Crystal & System & Theory & Remark & Mean O 1s ΔBE (initial state, same atoms, defective minus defect-free) [eV] \\
\hline
amorphous phase of InGaZnO4 (270 K/ps quench) & 13 O atoms (those within 4 Å of the defect) at an O vacancy (charge 0; the missing O was bonded to 2 In and 2 Zn; nearest metals In at 1.4 Å, Zn at 2.0 Å, Zn at 2.0 Å, Zn at 3.3 Å and Ga at 3.3 Å) & r2SCAN & not checked against measurements; a learned potential made the glass; the structure isn't a minimum in HSE06; includes a lasting rearrangement of the glass & -0.03 \\